formula & symmetry & system & functional & remark & isotropic ⁶⁹Ga hyperfine coupling a [MHz] & axial ⁶⁹Ga hyperfine coupling b (A∥ = a + 2b) [MHz] \\
\hline
wurtzite GaN & P6$_{3}$mc & complex of a Ca atom occupying a Ga lattice site and a Mn atom occupying a Ga lattice site, charge +1, spin 1, about Cs symmetry, nucleus: Ga with 4 N at 1.92 to 2.03 Å, 3.2 Å from the atom with the most spin, mean of 2 alike & HSE06 & the isotropic part lacks core polarization & 27.2 & 1.88 \\